Simulation summary

Task: estimate the rev-vdW-DF2 result for RhCl(CO)$_2$ on NH-precovered Rh(111) (6.0 NH/nm²) (simulation cell of 1.01 nm² in the surface plane) (remark: the layer rearranges into a higher form than its reference, and a lower one may exist).
Answer: shortest bond from adsorbate Rh to surface Rh 2.52 Å, shortest bond from adsorbate C to surface Rh 1.97 Å, longest Rh-C bond length within the adsorbate 1.99 Å, C-O bond length within the adsorbate 1.19 Å and Rh-Cl bond length within the adsorbate 2.31 Å